Crystal  Space group  Case  Functional  Remark  Result
amorphous InGaZnO4  -  O atom (of those within 4 Å) whose 1s level changes most at interstitial H (charge -1)  r2SCAN ΔSCF  not checked against measurements; a learned potential made the glass; some sites aren't minima in HSE06; some sites include a lasting rearrangement of the glass; most sites probably have a lower form  scatter (1σ) of the core-level O 1s binding-energy shift (over 66 sites) 0.44 eV
Ru(0001) with no preadsorbed species  -  band of the bend of CH bonded to two C and Ru (mixed with the bend of CH bonded to two C and two Ru; the 2nd highest in wavenumber of 6 such; one mode per cell) at the reacting site before the step C5H5* → C5H4* + H* (earlier: Cp is adsorbed alone), computational cell 1.0 nm² in area  DFT (PBEsol)  not checked against measurements  infrared intensity (per cell, field normal to the surface) 0.0 km/mol
adsorbed SiH<sub>2</sub>CH<sub>3</sub> on CoSi(100) (mixed Co/Si termination, Co precoverage 20.5 nm⁻²)  -  slab area 1.17 × 10⁻¹⁴ cm² per cell  rev-vdW-DF2  an adsorbed state may be short-lived  shortest bond from adsorbate Si to surface Co 2.28 Å; shortest bond from adsorbate H to surface Co 1.57 Å; C-H bond length within the adsorbate 1.10 Å; C-Si bond length within the adsorbate 1.88 Å; longest Si-H bond length within the adsorbate 1.78 Å
gaseous PtOCl  -  name: chlorooxoplatinum  binary-encounter-Bethe (BEB) theory on Hartree-Fock orbitals with an ωB97M-V threshold  not checked against measurements; its ionization threshold is unsure; Hartree-Fock's electronic state differs from DFT's, so it's rougher; a ground state's spin is unsure; spin-contaminated  electron-impact ionization rate coefficient (Maxwellian electrons, kT = 2 eV) 1.3e-16 m³/s; electron-impact ionization rate coefficient (Maxwellian electrons, kT = 3 eV) 1.3e-15 m³/s; electron-impact ionization rate coefficient (Maxwellian electrons, kT = 5 eV) 9.8e-15 m³/s
bare β-Si3N4(0001)  -  F atom (in CF2; bonded to C; one of 2 alike) of reacted CF4 (split into CF2 (on N) and 2 × F (on Si)), coverage 0.67 per nm²  r2SCAN ΔSCF on r2SCAN+rVV10 geometries  its lab check passed, but had no case like this; the surface is metastable, as it has a lower form; other products may be lower  core-level F 1s binding energy (from the vacuum level of the adsorbate-free surface, calibrated to one measured line) 693.62 eV
an α-In2Se3-type monolayer of Al2O3  -  relaxed from a polar start, fourfold metal below and sixfold above  HSE06 on r2SCAN+rVV10 geometries  not checked against measurements; another form is lower than the polar one; the conduction edge is a shallow state that may depend on the vacuum's width  conduction band minimum relative to the vacuum above (at Γ) -5.846 eV
C  Fd-3m  B on C's site next to interstitial C, charge 0, spin 1/2, about Cs symmetry  PBEsol on HSE06 geometries  -  net spin on all the B atoms 0.01 electrons; net spin on all the C atoms 0.99 electrons
amorphous gallium-zinc oxide (1:1 Ga:Zn)  -  Zn atom (bonded to 4 O; 3.67 Å from the defect) at interstitial H (charge -1; as a hydroxyl; nearest metals Ga at 2.5 Å, Zn at 2.6 Å, Zn at 2.7 Å, Ga at 2.7 Å and Ga at 3.6 Å)  r2SCAN meta-GGA  such values missed their lab check; a learned potential made the glass; metals trap two of the electrons; includes a lasting rearrangement of the glass  quadrupole coupling C_Q of ⁶⁷Zn -14.1 MHz; field-gradient asymmetry η 0.13
O vacancy near the interface of SiO<sub>2</sub> on Si<sub>0.5</sub>Ge<sub>0.5</sub>(001) at the in-plane lattice constant of Si  -  5.7 Å into the amorphous SiO2 from interface 1, total charge 0, reaction: Si-Si + a free H atom → Si• + H-Si, or a bridge of H  r2SCAN+rVV10  one path at one site in one model; the start is hardly a minimum; not checked against measurements  forward barrier 0.01 eV; reaction energy (final less initial state) -1.65 eV
A-La<sub>2</sub>O<sub>3</sub>  -  C substitutional on La (C<sub>La</sub>), μ<sub>tot</sub>(q = -3) = 2 μB, μ<sub>tot</sub>(q = -4) = 1 μB  HISS  the same atoms are lower as another defect; the host also self-traps holes; such values missed their lab check  emission width at 0 K (hole capture at charge -4) 0.47 eV
amorphous SiO<sub>2</sub> with an amorphous HfO<sub>2</sub> overlayer  -  added O atom (bonded to 4 Hf at 2.09 to 2.29 Å; 1.8 Å into the amorphous HfO2 from the interface) at interstitial O (charge 0; 1.8 Å into the amorphous HfO2 from the interface) in a stack  HSE06 hybrid DFT  one small model of the interface; includes a wider rearrangement of the stack; atoms move off their sites  intrinsic-atomic-orbital (IAO) charge of O (ground state) -0.82 e
SiH<sub>2</sub>Cl* on Si-terminated NiSi<sub>2</sub>(111) precovered with 15.6 Si*/nm²  -  slab area 1.15 × 10⁻¹⁴ cm² per cell  rev-vdW-DF2  the surface itself rearranges; the layer rearranges into a lower form than its reference  shortest bond from adsorbate Si to surface Si 2.34 Å; Si-H bond length within the adsorbate 1.49 Å; Si-Cl bond length within the adsorbate 2.08 Å
ZrO<sub>2</sub> in the tetragonal P42/nmc structure with V replacing 3.12% of the cations and N replacing 1.56% of the anions  -  zero pressure, one Zr<sub>31</sub>VO<sub>63</sub>N SQS  r2SCAN+rVV10  -  density 6.037 g/cm³; effective polar phonon frequency 219 cm-1
Sn_6 cluster on Si(111):H with each top-layer Si atom bonded to one H  -  minimum-energy configuration found, non-reacted with the surface  rev-vdW-DF2  the same calculation in r2SCAN+rVV10 missed its lab check; the intact adatom is only metastable; rests on an intact structure that is metastable against reacting with the surface  energy to detach one atom as an isolated adatom 2.73 eV
interstitial O defect in the near-interface region of a SiO<sub>2</sub>/4H-SiC(1-100) stack  -  0.0 Å into the 4H-SiC from interface 2, bonded to 2 Si at charge +1, bonded to 2 Si at charge -2  HSE06 hybrid DFT  one site in one model; a metastable level; its rebonding leaves an atom further out short of a bond; the defect moves or rebonds away from this site; its depth differs with its charge; this method missed its lab check; includes rebonding  vertical level above valence band of 4H-SiC (charge -1 to -2) 3.49 eV; relaxation energy after the vertical transition (charge -1 to -2) 1.67 eV; vertical level above valence band of 4H-SiC (charge -2 to -1) 0.82 eV; relaxation energy after the vertical transition (charge -2 to -1) 1.01 eV; mass-weighted displacement ΔQ between the charge states (-1/-2) 5.4 amu^½ Å
F⁻-induced scission of the Si-Br bond of the halogen-etched Si model cluster Si(SiH<sub>3</sub>)<sub>3</sub>-Br in water  -  6 extra explicit H2O, [etchant] = 1 M, associative pathway  ωB97M-V/SMD//B3LYP-D4  this method missed its lab check  Gibbs energy of the reactant complex relative to the separated reactants (25 °C) 19.8 kJ/mol; Gibbs energy of the intermediate relative to the separated reactants (adduct, 25 °C) -37.4 kJ/mol; Gibbs energy of the product complex relative to the separated reactants (25 °C) -52.7 kJ/mol
α-cristobalite SiO2(101) with 2.4 OSiMe3 and 2.4 OH per nm²  -  F atom (in C5H5F3O2; bonded to C; one of 3 alike) of reacted trifluoroacetylacetone (enol) (turned into C6H8F3O2 (with CH3 from the slab, on Si)), coverage 0.61 per nm²  HSE06 ΔSCF on r2SCAN+rVV10 geometries  not checked against measurements; one of several forms of this termination; other products may be lower  core-level F 1s binding-energy shift (relative to F bonded to C in gaseous Htfac) -1.38 eV
GaN  -  Mn–vacancy complex (Mn<sub>Ga</sub>–V<sub>N</sub>), charge 0, spin 5/2, about Cs symmetry, nucleus: Ga with 4 N at 1.92 to 1.96 Å, 3.18 Å from the atom with the most spin, mean of 2 alike  PBEsol on HSE06 geometries  -  quadrupole coupling eQVzz/h of ⁶⁹Ga -5.79 MHz; net spin on the atom (in its Voronoi cell) 0.010 electrons
FeAl  Pm-3m, no. 221  tensile loading in the [111] direction, uniaxial stress state  RPBE  past the first instability in r2SCAN  true tensile stress (at 17.5% tensile strain) 25.5 GPa; true tensile stress (at 20% tensile strain) 25.8 GPa; true tensile stress (at 22.5% tensile strain) 26.1 GPa; true tensile stress (at 25% tensile strain) 26.1 GPa; true tensile stress (at 27.5% tensile strain) 26.0 GPa; true tensile stress (at 30% tensile strain) 25.7 GPa
4H-SiC  P6<sub>3</sub>mc, no. 186  Ir substitutional on Si (Ir<sub>Si</sub>), 4H structure, Si h-site, defect charge -1, spin state S = 1, approximate point group Cs  HSE06 hybrid DFT  the ground state is unsure  net spin on all the C atoms 0.75 electrons; net spin on all the Ir atoms 0.84 electrons; net spin on all the Si atoms 0.41 electrons
zinc-blende Ge<sub>0.5</sub>Si<sub>0.5</sub>  -  Pt substitutional on Ge (Pt<sub>Ge</sub>)  HSE06 hybrid DFT  unreliable, as a larger cell changes the relaxation energy greatly  relaxation energy (hole capture at charge -1) 0.16 eV
a free-standing (001) film of 6 cation layers cut from polar orthorhombic (Pca21) HfO2  -  polar axis c, with 2 H2O taken up on each face per 26 Å² cell, faces named by its polarization as cut  one-shot HSE06 on r2SCAN+rVV10 orbitals and geometries  not checked against measurements; the film left that phase as it relaxed, and what it became depends on the search  excess energy per surface area (mean of both faces, relative to the crystal and free H2O at 0 K) -0.140 J/m²; energy relative to the bulk monoclinic (P21/c) phase and free H2O at 0 K 33.6 meV per cation
β-Ga2O3  C2/m  Zr on Ga's site next to a vacancy of Ga, on the Ga site with 4 O neighbours at a mean 1.84 Å and the Ga site with 4 O neighbours at a mean 1.84 Å, net spin 1 μB at charge -1 and 0 μB at charge -2, in a metastable form at charge -1  HISS  it has rearranged away from the named sites; one charge is never the lowest (negative U); such values missed their lab check  vertical emission energy if radiative (electron capture at charge -1) 1.73 eV; vertical photoionization energy (electron release from charge -2) 4.69 eV
W vacancy near the amorphous HfO<sub>2</sub>/monolayer WSe<sub>2</sub> interface  -  3.2 Å into monolayer WSe<sub>2</sub> from interface 1, site bonded to 6 Se  HSE06+D3(BJ)  one site in one model; the carrier is trapped on other atoms nearby; the defect moves or rebonds away from this site; this method missed its lab check  transition level above valence band of amorphous HfO2 (+1/-1) 2.98 eV; transition level below conduction band of amorphous HfO2 (+1/-1) 2.57 eV
amorphous In-Ga-Zn oxide (In:Ga:Zn = 5:1:6)  -  Zn atom (bonded to 4 O; 3.98 Å from the defect) at an O vacancy holding one H (charge +1; as H on metal; the missing O was bonded to 3 In and 1 Zn; nearest metals Zn at 2.0 Å, In at 2.3 Å, In at 2.4 Å, In at 2.8 Å and In at 2.8 Å)  r2SCAN meta-GGA  such values missed their lab check; a learned potential made the glass  quadrupole coupling C_Q of ⁶⁷Zn -12.7 MHz; field-gradient asymmetry η 0.33
wurtzite AlN  P63mc  Si on Al's site next to Zn on Al's site, charge +1, spin 1/2, about C1 symmetry, nucleus: Si with 4 N at 1.74 to 1.79 Å, part of the defect, 3.76 Å from the atom with the most spin  HSE06 hybrid DFT  the isotropic part lacks core polarization  principal ²⁹Si hyperfine value (smallest in size) 0.98 MHz; principal ²⁹Si hyperfine value (middle in size) 1.61 MHz; principal ²⁹Si hyperfine value (largest in size) 1.70 MHz
amorphous gallium-zinc oxide (1:5 Ga:Zn)  -  O atom (bonded to 4 Zn at 1.93 to 2.04 Å), pristine, quenched model 7  LAK on r2SCAN geometries  such values missed their lab check; a learned potential made the glass  quadrupole coupling C_Q of ¹⁷O 2.28 MHz
bare C54-TiSi2(001)  -  surface Ti atom (bonded to H and 8 Si, and to C and Si of the adsorbate; level with the adsorbate-free surface's top heavy atom) beside reacted SiMe3(OMe) (split into C3H9Si (on Si and Ti) and CH3O (on Ti)), coverage 0.64 per nm²  PBEsol ΔSCF on r2SCAN+rVV10 geometries  its lab check passed, but had no case like this; the thin slab distorts; the surface is metastable, as it has a lower form; its calibration, in a metal, may not carry over; other products may be lower  core-level Ti 2p3/2 binding energy (from the Fermi level, calibrated to one measured line) 453.82 eV
sphalerite (ZnS)  -  Sb substitutional on Zn (Sb<sub>Zn</sub>)  r2SCAN with HSE06 band edges  a charge may not be stable; an unsure finite-size correction; the host's gap may be too narrow  transition level above valence band (+3/+2) 0.10 eV; transition level below conduction band (+3/+2) 3.28 eV
a single Mg adatom on bare NiAl(110)  -  -  transition-state theory on RPBE with r2SCAN+rVV10's prefactor  the same calculation in r2SCAN+rVV10 missed its lab check on barriers  rate per path of hopping in the second easiest direction (25 °C) 66000 s⁻¹; rate per path of hopping in the second easiest direction (100 °C) 2.4e+06 s⁻¹; rate per path of hopping in the second easiest direction (250 °C) 1.4e+08 s⁻¹; rate per path of hopping in the second easiest direction (400 °C) 1.4e+09 s⁻¹
an extra Rh atom in amorphous ZrO2  -  charge 0, mean over cells  r2SCAN meta-GGA  a learned potential made the glass  Bader charge of Rh (at the transition state of migration) 0.23 e; net spin moment (at the transition state of migration) 1 μB; distance from Rh to its nearest atom (at the transition state of migration) 2.04 Å; strain energy of the glass (at the transition state of migration) 2.22 eV
(100) LiF  -  ligand transfer F* + NbCl5 → Cl* + NbFCl4, which hands Cl to a top Li atom (originally bonded to 5 F), periodic surface cell, 1.18 nm² in area  rev-vdW-DF2//r2SCAN+rVV10  r2SCAN+rVV10 missed its lab check on barriers; a higher saddle may lie on the way; a lower path may exist  activation barrier (from the adsorbed state) 0.76 eV; transition-state energy (relative to the separated reactants) -0.21 eV; reverse barrier (from the adsorbed products) 0.39 eV; overall barrier (largest rise from any state to a later one, desorption included) 1.12 eV